| Crystal | Symmetry | System | Method | Remark | γ_surf [J/m^2] |
|---|---|---|---|---|---|
| AuCd-type MoPt(100) slab | - | 9.0 Å thick film | DFT-PBE | - | 2.2 |
| TaMoN2 | P-3m1 | (10-10) surface, 10.0 Å film | DFT-PBEsol | doubtful: it includes the strain energy of another functional's geometry | 2.3 |